compound, system, functional, computed band gap [eV]
BiSnSbTe4, free-standing 2D crystal, HSEsol, 0.9
GaSb, "free-standing 2D crystal, parallel-stacked bilayer, Sb on top of Sb", r2SCAN meta-GGA, 0.0